Simulation summary

With HSE06 (relaxed in HSE06), we obtain for amorphous InGaZnO₄ with an O vacancy, quenched at a rate of 3 K/ps (168-atom cell, configuration 4, Fermi energy at the conduction band edge, ½O₂ reference) (remark: a learned potential made the glass; not checked against measurements) a formation energy at the most stable site in charge state +2 of 1.82 eV and a formation energy at the most stable site in charge state 0 of 2.75 eV.